Simulation summary

When the (230) surface plane of CdZn2Sn3N6 [Pc, no. 7] is calculated with r²SCAN+rVV10, the surface energy is 1.72 J/m².